When L10 VRh (110) (3.8 Å thin film) is calculated with r2SCAN, the work function Φ is 4.52 eV.
When a neutral Mg-on-Sr antisite (8-fold site) in Sr4Mg3Al (space group P4/mmm) (32-atom cell) is calculated with HSE06, the DOS near EF (about ±0.4 eV) is 0.673 states/eV per atom.